DFT results

## H-covered Si(110) with one adatom bound to each topmost Si, etch step (*Si)(*SiH)2SiH + H2O(g) → (*Si)(*SiH)2Si(OH) + H2(g) (H2O replacing H), 1.25 nm² supercell
r2SCAN+rVV10 results
Si-O distance at the transition state (a bond that the reaction forms): 1.86 Å
H-H distance at the transition state (a bond that the reaction forms): 1.16 Å
oxygen–hydrogen separation in the transition state for the bond that breaks: 1.12 Å
silicon–hydrogen separation in the transition state for the bond that breaks: 1.76 Å
TS imag. freq. (lower limit): 1163 cm-1

## amorphous SiO$_{2}$ surface with a coverage of 4.1 OH/nm², etch step (*O)3Si(OH) + H3PO4(g) → (*O)2Si(OH)(OPO(OH)2) + *OH (H3PO4 breaking the Si-O back bond), Si site with initial Si-O bond lengths of 1.59, 1.62, 1.64 and 1.65 Å, cleavage of the 1.65 Å bond, 1.45 nm² surface cell
r2SCAN+rVV10 results
remark: one patch of a glass that a learned potential made; one site of one small amorphous model; the surface is metastable, as it has a lower form
Si-O distance at the transition state (a bond that the reaction forms): 1.69 Å
O-H distance at the transition state (a bond that the reaction forms): 1.03 Å
oxygen–hydrogen separation in the transition state for the bond that breaks: 1.48 Å
silicon–oxygen separation in the transition state for the bond that breaks: 2.27 Å